Computed values

At the PBE0@PBE level, the (110) surface of monoclinic LiPS₃ (C2/m) (11.3 Å thick film) shows a CBM depth below vacuum of 3.55 eV.
At the PBEsol level, the (0001) surface of rhombohedral Cu₃InO₂ (R3̄m) (6.5 Å thick film) shows a CBM depth below vacuum of 3.89 eV.
At the HSE06@PBE level, the (112̄0) surface of WZ InP (8.4 Å thick film) shows a CBM depth below vacuum of 3.65 eV. When InP (zinc blende, F-43m) is measured, the electron affinity is 4.38 eV (300 K).
According to PBEsol+D3, the (110) surface of 3C-SiC (F4̄3m) (6.2-Å-thick slab passivated with hydrogen) has a CBM depth below vacuum of 2.81 eV.
At the PBE level, the (112̄0) surface of trigonal ordered Sn₀.₂₅Si₀.₇₅ (P3m1) (6.0-Å-thick slab passivated with hydrogen) shows a CBM depth below vacuum of 2.98 eV.
According to HSE03, the (110) surface of chalcopyrite-type ZnGeP₂ (5.8 Å thick film) has a CBM depth below vacuum of 5.02 eV. Measurements on ZnGeP2 (I-42d) find an electron affinity of 3.58 eV.
At the rev-vdW-DF2 level, a 2D slab of orthorhombic SnGeSSe (Pmc2₁) (2-layer-thick film) (remark: doubtful) shows a CBM depth below vacuum of 4.22 eV.
At the PBEsol+D3 level, a (110)-cut slab of BPC₂ (thickness ≈ 11 Å, indexed as {112} in the underlying tetragonal cell, In substituted for the outermost B) shows a CBM depth below vacuum of 4.50 eV.
At the PBEsol level, the (101) surface of tetragonal In₂Ba₃O₆ (I4/mmm) (12.4 Å thick film) shows a CBM depth below vacuum of 3.47 eV.
At the r²SCAN level, a 2D slab of rhombohedral SnSb₂Te₄ (R3̄m) (2-layer-thick film) shows a CBM depth below vacuum of 4.23 eV.
At the PBE+D3(BJ) level, the (11-20) surface of GeSiCSn (P3m1) (7.4 Å film) shows a CBM depth below vacuum of 4.19 eV.
At the PBE+U level, the (100) surface of orthorhombic ordered Zr₀.₅Ti₀.₅O₂ (Pmn2₁) (5.8 Å thick film) shows a CBM depth below vacuum of 2.94 eV.
According to LDA, the (101̄0) surface of rhombohedral ordered Zr₀.₅Hf₀.₅C (R3̄m) (3.8 Å thick film) has a CBM depth below vacuum of 3.58 eV.
At the LDA level, the (100) surface of orthorhombic Al₃Ga₂P₃As₂ (Imm2) (5.9 Å thick film) shows a CBM depth below vacuum of 5.15 eV.
According to LAK, the (010) surface of orthorhombic TiGeO₄ (Cmmm) (6.5 Å thick film) has a CBM depth below vacuum of 5.89 eV.
According to r²SCAN, the (112̄0) surface of trigonal GaCaGeH (P3m1) (4.2 Å thick film) has a CBM depth below vacuum of 3.44 eV.
According to PBE, the (112̄0) surface of hexagonal ordered Sn₀.₅Si₀.₅C (P6₃mc) (8.4 Å thick film) has a CBM depth below vacuum of 4.60 eV.
At the PBE level, a (10-10) film of InAs (about 8 Å thick, with P for the outermost As) shows a CBM depth below vacuum of 4.30 eV.
At the r2SCAN+D3(BJ) level, a 2D slab of rhombohedral BiSbSe₂Te (R3m) (layer count 1) shows a CBM depth below vacuum of 4.63 eV.
At the PBEsol level, the (112̄0) surface of rhombohedral ordered ZnS₀.₄Te₀.₆ (R3m) (4.1 Å thick film) shows a CBM depth below vacuum of 3.04 eV.
According to PBEsol+D3(BJ), the (001) surface of α-MgH₂ (P4₂/mnm) (13.5 Å thick film) has a CBM depth below vacuum of 2.12 eV.
At the PBEsol+D3 level, a 2D slab of rhombohedral Bi₂Se₃ (2-layer-thick film) shows a CBM depth below vacuum of 4.95 eV.
According to PBE, the (110) surface of ZrPtSi (F-43m) (10.8 Å film) has a CBM depth below vacuum of 3.72 eV.
At the PBEsol level, the (010) surface of InGaAlP3 (Cm) (3.9 Å film) shows a CBM depth below vacuum of 3.76 eV.